Computed values

When amorphous Cu₅₀Ta₅₀ with one Cu atom replaced by Zn (averaged over sites) is calculated with PBEsol on r2SCAN geometries (remark: the same calculation in r2SCAN missed its lab check; a learned potential made the glass; only 2 sites gave a value; sites were chosen for an easy hop of the host's atom), the activation energy of the vacancy hop relative to Cu's own (barrier difference less binding) is -0.20 eV.